Simulation summary

We ran r2SCAN on PBEsol geometries on randomly distributed B interstitials in Ti (space group No. 194) (c = 3.1/100 per lattice site) and found that its electronic density of states at the Fermi energy, N(E_F) is 0.79 states/(eV atom).
We ran DFT (r2SCAN) on Co impurity at the Σ5 (310)[001] symmetric tilt grain boundary in face-centered cubic Cu (solute concentration at the boundary of 1 atom/0.81 nm²) (remark: only its sign was checked against measurements) and found that its change in Griffith work of interfacial separation per solute atom (Rice-Wang, negative if embrittling), solute kept at the site where cleavage finds it is 0.24 eV and its ΔW_sep per unit area, no solute redistribution after cleavage is 0.05 J/m².
We ran r2SCAN+rVV10 on CHF3 adsorbed on the clean, buckled-dimer Ge(100)-p(2×2) surface (associative (non-dissociative) adsorption at 0.78 nm⁻²) and found that its Bader net charge on the adsorbed molecule or its fragments is -0.05 e and its E_vac(after adsorption) − E_vac(before adsorption) is -0.18 eV.
When TlMgY (space group No. 189) (r²SCAN geometry) is calculated with HSE06 + Boltzmann transport with a constant relaxation time (remark: the same calculation in r2SCAN missed its lab check on Hall coefficients for a constant mean free path; the mean Hall coefficient's sign depends on the scattering that is assumed; so anisotropic that a polycrystal's value can lie far from the mean), the ordinary Hall coefficient for B ∥ a and ω_cτ ≪ 1 at 295 K (R_H < 0 for electrons) is -34.3 ×10⁻¹⁰ m³/C, the ordinary Hall coefficient R_0 in the low-field limit (T = 295 K, H ∥ c, negative for electrons) is 274 ×10⁻¹⁰ m³/C and the ordinary Hall coefficient R_0 in the weak-field limit at 295 K, averaged over directions (negative for electron-like carriers) is 68.3 ×10⁻¹⁰ m³/C.
We ran harmonic transition-state theory on optB88-vdW//rev-vdW-DF2 on Cl atom transfer from adsorbed AlH(CH3)Cl to the Al-terminated Al3Ta(110) surface, leaving AlH(CH3)* (remark: the same calculation in rev-vdW-DF2 missed its lab check on barriers) and found that its log10 k_fwd (s⁻¹) at 200 °C is 8.5, its log10 k_fwd (s⁻¹) at 300 °C is 9.3, its log10 k_fwd (s⁻¹) at 400 °C is 9.8, its base-10 logarithm of the per-site reverse rate constant in s⁻¹ at 300 °C and unit coverages is 12.9 and its log10 of the reactive uptake coefficient per gas-surface collision at T = 300 °C is 0.0.
We ran ωB97M(2)//PBE0-D3(BJ) on the gas-phase reaction LaCp2(nPr) → LaCp2 + nPr (remark: not checked against measurements) and found that its ΔH_diss(298 K) of the bond is 261.8 kJ/mol.
We ran hybrid DFT (HSE06) on P on Ge's site next to a vacancy of Si in zinc-blende SiGe (space group F-43m) (an ordered alloy, in its lowest form at each charge) (remark: not checked against measurements) and found that its ε(+1/0) − E_VBM at ΔV/V = -1.5% (hydrostatic) is 0.100 eV, its ε(+1/0) − E_VBM at ΔV/V = +1.5% (hydrostatic) is 0.166 eV and its (+1/0) charge transition level above the VBM at +1% strain under uniaxial stress along [110], most favorable defect orientation is 0.109 eV.
When an In atom (bonded to 5 O; 3.94 Å from the defect) at an O vacancy holding two H (charge 0; as one H on metal and a hydroxyl; the missing O was bonded to 3 In; nearest metals In at 2.0 Å, In at 2.1 Å, In at 2.3 Å, Zn at 3.0 Å and Zn at 3.2 Å) in a-InGaZnO4 is calculated with DFT (r2SCAN) (remark: not checked against measurements; a learned potential made the glass; it may ionize in a larger cell; includes a lasting rearrangement of the glass; with the core hole its sign may differ), the In 1s binding energy shift in the initial-state approximation, relative to the In mean in the pristine film is 0.56 eV and the initial-state indium 1s core-electron binding energy minus that of the same atom without the defect is 0.07 eV.